[B2GP-PLYP-D3(BJ)//ωB97X-D3(BJ)] gas-phase dissociation AlH2(vinyl) → AlH2 + C2H3 (remark: not checked against measurements): bond cleavage energy at 0 K = 3.88 eV
[HSE06 + one-dimensional multiphonon theory] α-quartz silica, Br incorporated on the O sublattice, overall spin moment 1 μB when the defect charge is 0, 0 μB when it is -1 (remark: near or past the s-wave limit, so it only shows fast capture; such values missed their lab check badly, and real capture can be far faster): σn (direct multiphonon, 300 K, q = 0) = 2.2e-13 cm², σn (direct multiphonon, 150 K, q = 0) = 2.9e-13 cm², σn (direct multiphonon, 450 K, q = 0) = 1.9e-13 cm², nonradiative electron capture coefficient at 300 K, direct multiphonon emission, for a center initially in charge state 0 = 3.7e-06 cm³/s, apparent activation energy for thermally activated electron capture, from σn(T) near 300 K, capture at charge 0 = -0.01 eV
[ωB97M-V without VV10//ωB97X-D3(BJ)] gaseous BMe2Br, name: bromodimethylborane (remark: not checked against measurements): isotropic static electronic polarizability = 9.23 Å^3
[HSE06 on r²SCAN geometries] c-Si (Fd-3m) containing 1.5×10²¹ B atoms per cm³ on lattice sites (3.12 at.%), periodic neutral impurities, r2SCAN lattice of the undoped host, spin-orbit coupling neglected (remark: not checked against measurements): hole Fermi energy Ev − EF of the undoped host at equal hole density in the rigid-band approximation = 0.394 eV, D(EF) for rigid bands of the pure host at matched hole density = 6.3e+21 per eV per cm³
[DD-r²SCAN] InGaZnO4 [P2/m], Li on Zn's site next to W on In's site, with its cations ordered, in its lowest form at each charge (remark: its two charges lie on unlike sites or axes; not checked against measurements): E(2+/+) - E_VBM = 2.65 eV, pressure coefficient of the (+2/+1) transition level relative to the valence band maximum = -39 meV/GPa, ∂(E_CBM − ε(+2/+1))/∂P = 62 meV/GPa
[HISS] O_i defect in amorphous Ga-Zn oxide, cation ratio Ga:Zn = 1:5, site whose q = 0 relaxed structure is a peroxide, Zn–O distances 1.93 and 2.08 Å to one O and 1.94 and 1.98 Å to its partner, n-type limit with EF at the CBM, ½O2 reservoir (remark: a learned potential made the glass; not checked against measurements, and a related check on crystals missed; one site in one model; includes a lasting rearrangement of the glass): formation energy in charge state -2 = -2.50 eV
[rev-vdW-DF2] CH3C(CH2)C(CH3)CH3 adsorbed on Ru(10-15): shortest C–Ru bond length between adsorbate and surface = 2.13 angstrom, shortest H–Ru bond length between adsorbate and surface = 1.89 angstrom, maximum C-C bond length within the adsorbate = 1.52 angstrom, d_C–H of the adsorbed species = 1.18 angstrom
[r²SCAN+rVV10] a free-standing (010) film of 6 cation layers cut from antipolar orthorhombic (Pbca) HfO2, indexed on a 10.0 × 5.2 × 5.0 Å cell, with 2 H2O taken up on each face per 50 Å² cell (remark: this method missed its lab check): surface formation energy (mean of both faces, relative to the crystal and free H2O at 0 K) = 0.60 J/m^2, total-energy change on adsorption per H2O added to the pristine slab (negative if stabilizing) = -2.557 eV
[rev-vdW-DF2] reaction cyclo[CH(SiCl)CHCHCHCH]* → (Cp)* + SiCl* on Si-terminated CoSi2(111) (remark: not checked against measurements): reaction energy relative to isolated adsorbed species, without coadsorbate interactions = 0.01 eV
[ωB97M-V//r²SCAN+rVV10] hydroxylated (0001) surface of α-Al2O3 with a bridging OH density of 15.3 nm⁻², reaction O-H* + O-SiHCl2* → (O)2SiHCl* + HCl (later ligand exchange; following O-H* + SiHCl3 → O-SiHCl2* + HCl; the grafted Si is bonded to one O of the surface), 1.37 nm² simulation cell (remark: r2SCAN+rVV10 missed its lab check on barriers): activation energy = 0.49 eV, reverse barrier from the adsorbed products = 0.20 eV, effective energy barrier including the desorption step (largest climb from any state to any later state) = 0.59 eV
[r²SCAN+rVV10//rev-vdW-DF2] decomposition of surface-bound CHC(CF3)O to surface-bound CC(CF3)O and hydrogen adatom on Ir(111) (remark: not checked against measurements): reaction energy relative to isolated adsorbed species, without coadsorbate interactions = -0.02 eV
[CCSD(T)//ωB97X-D3(BJ)] the gas-phase ion-pair formation e⁻ + SiH(OH) → Si(OH)⁺ + H⁻ + e⁻ (remark: not checked against measurements): 0 K thermochemical limit for the reaction = 9.06 eV
[r²SCAN-D4//ωB97X-D3(BJ)] the gas-phase dissociative ionization e⁻ + GaFI → GaI⁺ + F + 2 e⁻ (remark: not checked against measurements): 0 K thermochemical limit for the reaction = 12.51 eV
[r²SCAN+rVV10] M-phase (P21/c) ZrO2 (101) film with 12 layers of metal ions and vacuum on both sides, bare surfaces (remark: not checked against measurements): ECN of cation layer 1 from each surface, averaged over the two sides = 4.8, ECN of cation layer 2 from each surface, averaged over the two sides = 5.9, ECN of cation layer 3 from each surface, averaged over the two sides = 6.7, ECN of cation layer 4 from each surface, averaged over the two sides = 6.6, ECN of cation layer 5 from each surface, averaged over the two sides = 6.7, ECN of cation layer 6 from each surface, averaged over the two sides = 6.7
[ωB97M-V/SMD//B3LYP-D4 with 12 explicit outer waters] dissociation equilibrium [In(C3H3O4)(H2O)5]²⁺ ⇄ H⁺ + [In(C3H2O4)(H2O)4]⁺ + H2O in aqueous medium, ligand, in any protonation state: malonate (remark: this method missed its lab check; the method's mean absolute error on like measurements is 1.6 log units): pK_a at 25 °C = 0.9, standard molar Gibbs energy of reaction at 25 °C = 5.1 kJ/mol
[r²SCAN+rVV10] paired La_Hf and V_O at the 180° DW on (100) in o-HfO2 (Pca2_1), with the tetragonal pattern reversed and the polar layers in register, charge +1, defect at (0, 0, 0) and (-0.25, -0.25, -0.25) of the non-polar parent's cell, 3-fold O site, one defect per 51 Å² of wall, wall moving with oxygen crossing the cation plane (remark: not checked against measurements): Eb of the pristine domain wall (same wall area) = 0.097 eV
[harmonic transition-state theory on r²SCAN+rVV10//rev-vdW-DF2] the reaction CH3CCH2* → CH3CCH* + H* on W(110) (remark: the same calculation in rev-vdW-DF2 missed its lab check on barriers; the saddle is mainly another motion than the bond's breaking): log10(k1/s⁻¹), forward step, T = 200 °C = 13.0, log10(k1/s⁻¹), forward step, T = 300 °C = 13.0, log10(k1/s⁻¹), forward step, T = 400 °C = 13.0, log10(k_rev/s⁻¹) at 300 °C, per site at unit coverages = -1.4
[r²SCAN+rVV10] fluorinated wurtzite ZnO(0001), with 5.6 bridging F per nm², etch step *ZnF2 + HCl(g) → *ZnF2-Cl + H (on 1 F) (HCl splitting its H-Cl bond), lateral cell size: 1.08 nm² (remark: the polar slab has an unscreened field): HOMO level of the slab before the etch step (E_vac = 0) = -6.82 eV, LUMO level of the slab before the etch step (E_vac = 0) = -5.23 eV
[HSE06 on r²SCAN geometries] silicon (Si) [Fd-3m], ordered substitutional alloy with Sn occupying 1/16 of the Si sites, F-43m Si15Sn cell, zero net charge, (111)[11-2] shear deformation with all other strains free to relax (remark: not checked against measurements; earlier instabilities weren't tested): theoretical shear strength estimated at the r2SCAN peak-stress strain = 8.45 GPa
[PBEsol + Boltzmann transport with a constant relaxation time] orthorhombic LuPtSi [Pnma], geometry optimized at the r²SCAN level, axis convention b < a < c (remark: the same calculation in r2SCAN missed its lab check on Hall coefficients for a constant mean free path; so anisotropic that a polycrystal's value can lie far from the mean): initial slope dρ_H/dB of the ordinary Hall resistivity for B ∥ a at 295 K (negative if electron-like) = 5.89 ×10⁻¹⁰ m³/C, low-field ordinary Hall constant at 295 K for a field applied along the b direction (positive if hole-like) = 0.713 ×10⁻¹⁰ m³/C, ordinary part of the weak-field Hall coefficient at 295 K for H//c (RH < 0 if electron-like) = 3.24 ×10⁻¹⁰ m³/C, low-field ordinary Hall constant at 295 K, averaged over field directions (positive if hole-like) = 3.28 ×10⁻¹⁰ m³/C
[optB88-vdW//rev-vdW-DF2] CHC adsorbate layer on the mixed Ni–Si termination of NiSi(010) (axis convention b < a < c), periodic surface cell of 1.16 square nanometres (remark: not checked against measurements; the surface itself rearranges): integral formation energy per adsorbate at 1.7 nm⁻², CH4(g)/H2(g) references = 2.59 eV, integral formation energy per adsorbate at 3.5 nm⁻², CH4(g)/H2(g) references = 2.61 eV, integral formation energy per adsorbate at 4.3 nm⁻², CH4(g)/H2(g) references = 2.77 eV, integral formation energy per adsorbate at 6.1 nm⁻², CH4(g)/H2(g) references = 3.00 eV, integral formation energy per adsorbate at 6.9 nm⁻², CH4(g)/H2(g) references = 3.07 eV, integral formation energy per adsorbate at 8.7 nm⁻², CH4(g)/H2(g) references = 3.34 eV
[HSE06] beta-silicon nitride, O incorporated on the N sublattice adjacent to C incorporated on the N sublattice, lowest-energy configuration for each charge state (remark: the pair may not be bound; not checked against measurements): E(+/0) - E_VBM = 1.21 eV, pressure coefficient of the (+1/0) transition level relative to the valence band maximum = -4 meV/GPa, ∂(E_CBM − ε(+1/0))/∂P = 18 meV/GPa
[BEEF-vdW on rev-vdW-DF2 geometries] Au(111) (clean surface), ordered monolayer of the carboxylic acid C5H10O2 (R-COOH → RCOO* + ½ H2, R = butyl) (remark: this kind of calculation missed its lab check; without the herringbone reconstruction): surface coverage that minimizes the energy per molecule (out of 3.92, 4.58 and 5.49) = 4.58 molecules/nm²
[rev-vdW-DF2//r²SCAN+rVV10] Ga(NMe2)3 adsorbed on bare β-Ga2O3(010), coverage 0.73 per nm², reacted: split into GaC4H12N2 (on Ga and O) and C2H6N (on Ga), 1 Ga-N bond opened (remark: not checked against measurements; counts from the monomer, though the vapour can be largely dimers; the surface is metastable, as it has a lower form; other products may be lower): reaction energy for chemisorption from the gas, with reaction at the surface (negative = exothermic) = -4.46 eV